DFT results

Mg8Pd2Sn in No. 12 | r2SCAN | unscreened intraband plasma energy: 4.67 eV | minimum Drude plasma frequency over polarization directions: 4.24 eV | lowest bulk plasmon energy: 10.53 eV | localized surface plasmon resonance quality factor −ε1/ε2 at 633 nm: 1.1 | solar absorptance of an opaque sample: 23 % | daylight transmittance of a 10 nm film: 22 %